At the DD-PBE0 on HSE06 geometries level, In on Ga's site next to Mn on Ga's site in wurtzite GaN in P63mc (charge -1, spin 5/2, about Cs symmetry, nucleus: Ga with 4 N at 1.91 to 1.96 Å, 3.23 Å from the atom with the most spin, mean of 2 alike) (remark: the isotropic part lacks core polarization) shows an A_iso(⁶⁹Ga) of 9.56 MHz and a ⁶⁹Ga anisotropic hyperfine parameter b (A∥ = a + 2b) of 0.63 MHz.
According to DD-PBE0 on HSE06 geometries, a complex of Fe at the Ga position and C at the O position in monoclinic Ga₂O₃ (charge +1, spin 2, on the Ga site with 6 O at a mean 2.00 Å and the O site with 3 Ga at a mean 1.87 Å, about Cs symmetry, nucleus: Ga with 6 O at 1.93 to 2.08 Å, 3.08 Å from the atom with the most spin, mean of 2 alike) (remark: may be spin-contaminated; the isotropic part lacks core polarization) has an A_iso(⁶⁹Ga) of 5.23 MHz and a ⁶⁹Ga anisotropic hyperfine parameter b (A∥ = a + 2b) of 0.83 MHz.
According to PBEsol on HSE06 geometries, a complex of an As monovacancy and Zn at the Ga position in gallium arsenide (GaAs) (charge -1, spin 1/2, about Cs symmetry, nucleus: Ga with 4 As at 2.45 to 2.46 Å, 4.15 Å from the atom with the most spin) (remark: this charge is never the stable one; the isotropic part lacks core polarization) has an A_iso(⁶⁹Ga) of 131 MHz and a ⁶⁹Ga anisotropic hyperfine parameter b (A∥ = a + 2b) of 4.87 MHz.